Computed values

Calculations on a surface Ni atom (bonded to H, 6 Al and 4 Ni, and to Si of the adsorbate; 0.1 Å above the adsorbate-free surface's top heavy atom; one of 2 alike) beside intact adsorbed SiH2Cl2 on bare NiAl (110) substrate (surface concentration Γ = 1.08 nm⁻²) with r2SCAN on r2SCAN+rVV10 geometries (remark: partly dissociated, with a bond stretched by over 18%) yield a ground-state q_Bader(Ni) of -1.34 e and a Ni Bader charge (core-hole state, incl. hole charge) of -0.57 e.
With r2SCAN on r2SCAN+rVV10 geometries, we obtain for a surface Ni atom (bonded to 4 Si, and to S of the adsorbate; 0.2 Å above the adsorbate-free surface's top heavy atom) beside intact adsorbed MeSH on clean (010) face of orthorhombic NiSi (Pnma, shortest axis b) (surface concentration Γ = 0.89 nm⁻²) (remark: the thin slab distorts; the surface is metastable, as it has a lower form; at best metastable, as a reacted form is lower) a ground-state q_Bader(Ni) of -0.35 e and a Ni Bader charge (core-hole state, incl. hole charge) of 0.01 e.